First-principles data

[PBE] Ga2AlAs2Sb [No. 156]: heat of formation = -0.31 eV/atom
[LDA] TiMoS3Se [P3m1] (remark: doubtful: it includes the strain energy of another functional's geometry): heat of formation = -1.10 eV/atom
[AM05] MgMnTe2 [No. 8] (remark: doubtful: it includes the strain energy of another functional's geometry): heat of formation = -0.31 eV/atom
[LDA] MgHgZn4S6 [No. 160]: heat of formation = -0.86 eV/atom
[PBEsol] HfMnGa2 [Cmmm]: heat of formation = -0.27 eV/atom
[MACE-MPA-0 (machine-learned potential)] CaBe3O4 [No. 190]: heat of formation = -2.88 eV/atom
[PBE] RhCo [No. 187]: heat of formation = 0.05 eV/atom
[PBE+D3(BJ)] Pt3TeSe5 [No. 156]: heat of formation = -0.36 eV/atom
[LDA] GaBAsSb [No. 71] (remark: doubtful: it includes the strain energy of another functional's geometry): heat of formation = 0.75 eV/atom
[LDA] Cs6Se2ICl [No. 187]: heat of formation = -1.26 eV/atom
[LDA] Al2AsP [No. 115]: heat of formation = -0.55 eV/atom
[PBE+D3] Sb4O3S3 [No. 5]: heat of formation = -0.62 eV/atom